[r2SCAN] Na3In3SnS8 (sodium indium tin sulfide) (R-3m): average electron effective mass = 0.51 m0
[r2SCAN+U] FeAl2F9 (iron aluminum fluoride) (P-3m1): average electron effective mass = 39.00 m0
[r2SCAN] SrSb2O6 (P63/mcm): average electron effective mass = 0.44 m0
[r2SCAN] Li6Hf2ZrN6 (P-31m): average electron effective mass = 0.78 m0
[r2SCAN+rVV10] Cs3NaU3S8 (cesium sodium uranium sulfide) (R-3m): average electron effective mass = 4.20 m0
[r2SCAN] SrNb3O7N (Cm): average electron effective mass = 2.00 m0
[r2SCAN+rVV10] Fr2HoAgBr6 (francium holmium silver bromide) (Fm-3m): average electron effective mass = 0.30 m0
[r2SCAN] Pu(SeO3)2 (plutonium(IV) selenite) (P21/c): average electron effective mass = 24.00 m0
[r2SCAN+rVV10] Rb4TlCl5 (rubidium thallium chloride) (I4/m): average electron effective mass = 0.76 m0
[r2SCAN] BaMgZn2F8 (barium magnesium zinc fluoride) (P-1): average electron effective mass = 0.56 m0
[r2SCAN+rVV10] C11H12Cl3N2O2PS (P-1): average electron effective mass = 7.10 m0
[r2SCAN+rVV10] C8H20N6O4S2 (P-1): average electron effective mass = 5.80 m0